{"formula": "Zr3MoRu2Si3 (010)", "sg": "Amm2", "case": "thickness t = 5.9 Å", "xc": "PBEsol", "density of states within about 0.2 eV of the Fermi energy [states/eV per atom]": 0.890}
{"formula": "V2In (110)", "sg": "I4/mmm", "case": "thickness t = 4.5 Å", "xc": "optB88-vdW", "density of states within about 0.2 eV of the Fermi energy [states/eV per atom]": 1.171}
{"formula": "BaIn2Ga", "sg": "Amm2", "case": "(010) surface, 12.6 Å film", "xc": "HSEsol", "density of states within about 0.2 eV of the Fermi energy [states/eV per atom]": 0.371}
{"formula": "Ag4Cu", "case": "film, in (0001) orientation,, ~11 Å thick ({111} of the parent cubic lattice), outermost Ag replaced by Au", "xc": "HISS", "density of states within about 0.2 eV of the Fermi energy [states/eV per atom]": 0.232}
{"formula": "HfTi2CrC4 (010)", "sg": "C2/m", "case": "thickness t = 6.1 Å", "xc": "PBEsol", "density of states within about 0.2 eV of the Fermi energy [states/eV per atom]": 0.388, "maximum spin magnetic moment on a single atom [μB]": 0.000}
{"formula": "TiIr2RhAl4 (11-20)", "sg": "R-3m", "case": "thickness t = 10.7 Å", "xc": "HSE06", "remark": "not the ground state", "density of states within about 0.2 eV of the Fermi energy [states/eV per atom]": 0.266, "spin polarization P close to the Fermi level [%]": -1.33, "maximum spin magnetic moment on a single atom [μB]": 1.264}
{"formula": "TaIr2 (001)", "sg": "I4_1/amd", "case": "thickness t = 12.0 Å", "xc": "r2SCAN", "density of states within about 0.2 eV of the Fermi energy [states/eV per atom]": 0.591}
{"formula": "Pd6Au5In (001)", "sg": "Immm", "case": "thickness t = 12.5 Å", "xc": "HSE06", "density of states within about 0.2 eV of the Fermi energy [states/eV per atom]": 0.268}
{"formula": "Co8Cu (001)", "sg": "I4/mmm", "case": "thickness t = 7.0 Å", "xc": "PBEsol", "density of states within about 0.2 eV of the Fermi energy [states/eV per atom]": 1.143, "spin polarization P close to the Fermi level [%]": -71.64, "maximum spin magnetic moment on a single atom [μB]": 1.837}
{"formula": "RuPdAs", "sg": "F-43m", "xc": "HSEsol+SOC", "density of states within about 0.2 eV of the Fermi energy [states/eV per atom]": 0.362, "average electron speed at the Fermi level [10⁵ m/s]": 7.800}
{"formula": "Hf4Ru3Ir", "case": "film, in (100) orientation,, ~11 Å thick ({110} of the parent cubic lattice), outermost Ru replaced by Pt", "xc": "PBEsol", "density of states within about 0.2 eV of the Fermi energy [states/eV per atom]": 0.429}
{"formula": "Ba2Pt4InSn", "sg": "P-3m1", "case": "(10-10) surface, 12.0 Å film", "xc": "r2SCAN", "density of states within about 0.2 eV of the Fermi energy [states/eV per atom]": 0.526}
{"formula": "TaNb2", "case": "film, in (001) orientation,, around 10 angstroms thick, outermost niobium swapped out for vanadium", "xc": "r2SCAN", "density of states within about 0.2 eV of the Fermi energy [states/eV per atom]": 1.120}
{"formula": "Ir2Co5", "sg": "C2/m", "case": "(001) surface, 11.2 Å film", "xc": "PBEsol", "remark": "doubtful: two programs disagree under PBEsol", "density of states within about 0.2 eV of the Fermi energy [states/eV per atom]": 1.773}
{"formula": "TaSnPt2Se8", "sg": "Pm", "case": "isolated sheet, thickness of 2 layers", "xc": "rVV10", "density of states within about 0.2 eV of the Fermi energy [states/eV per atom]": 0.274}
{"formula": "SrCd2", "case": "(110) film, about 11 Å thick, with Ag for the outermost Cd", "xc": "WC", "density of states within about 0.2 eV of the Fermi energy [states/eV per atom]": 0.714}
{"formula": "Ni2In3 (11-20)", "sg": "P-3m1", "case": "thickness t = 6.5 Å", "xc": "r2SCAN+rVV10", "density of states within about 0.2 eV of the Fermi energy [states/eV per atom]": 0.511}
{"formula": "MgYAu2Zn2 (11-20)", "sg": "P-3m1", "case": "thickness t = 6.7 Å", "xc": "LDA", "density of states within about 0.2 eV of the Fermi energy [states/eV per atom]": 0.653}
{"formula": "MgPtPd4", "sg": "Cmmm", "case": "(010) surface, 17.4 Å film", "xc": "r2SCAN", "density of states within about 0.2 eV of the Fermi energy [states/eV per atom]": 1.012}
{"formula": "CoCuAl (100)", "sg": "P2_1/m", "case": "thickness t = 11.5 Å", "xc": "HSE03", "density of states within about 0.2 eV of the Fermi energy [states/eV per atom]": 0.316, "spin polarization P close to the Fermi level [%]": -18.74, "maximum spin magnetic moment on a single atom [μB]": 1.945}
{"formula": "V2IrC (11-20)", "sg": "R3m", "case": "thickness t = 4.2 Å", "xc": "PBEsol", "density of states within about 0.2 eV of the Fermi energy [states/eV per atom]": 1.279}
{"formula": "TiCuAl", "sg": "P-6m2", "xc": "r2SCAN+rVV10", "density of states within about 0.2 eV of the Fermi energy [states/eV per atom]": 0.703, "average electron speed at the Fermi level [10⁵ m/s]": 3.280}
{"formula": "Mn2Fe4Co (11-20)", "sg": "R3m", "case": "thickness t = 4.9 Å", "xc": "r2SCAN", "density of states within about 0.2 eV of the Fermi energy [states/eV per atom]": 0.634, "spin polarization P close to the Fermi level [%]": -49.61, "maximum spin magnetic moment on a single atom [μB]": 4.174}
{"formula": "La2PtSe (10-10)", "sg": "R-3m", "case": "thickness t = 12.0 Å", "xc": "PBEsol", "density of states within about 0.2 eV of the Fermi energy [states/eV per atom]": 0.756}